{"formula": "an SnS-type monolayer of GeS", "case": "at +2% biaxial strain, in a form with the cell's two metals shifted opposite ways, on the polar form's lattice", "xc": "DFT-PBEsol", "remark": "not checked against measurements", "energy measured from that of the polar phase [meV per 4-atom cell]": 110.91}
{"formula": "single layer of SnS-type SnSe", "case": "at +2% strain along the zigzag axis with the other axis held, in a form with the polar displacement turned along the zigzag axis, on the polar form's lattice", "xc": "DFT (LDA)", "remark": "not checked against measurements; the polar form is unstable", "energy measured from that of the polar phase [meV per 4-atom cell]": -3.06}
{"formula": "SnS-type phase of monolayer SnS", "case": "non-polar counterpart constrained to the polar unit cell, with -2% strain applied biaxially", "xc": "DFT-r2SCAN", "remark": "not checked against measurements", "energy measured from that of the polar phase [meV per 4-atom cell]": 163.59}
{"formula": "single layer of SnS-type GeSe", "case": "in a form with the cell's two metals shifted opposite ways, on the polar form's lattice", "xc": "r²SCAN+rVV10", "remark": "not checked against measurements; the gap closes away from the polar form, so it's sensitive to the k-mesh", "energy measured from that of the polar phase [meV per 4-atom cell]": 221.84}
{"formula": "an SnS-type monolayer of SnTe", "case": "at +4% strain along the armchair axis with the other axis held, in a form with no polar shift, on the polar form's lattice", "xc": "DFT-r2SCAN", "remark": "not checked against measurements", "energy measured from that of the polar phase [meV per 4-atom cell]": 123.53}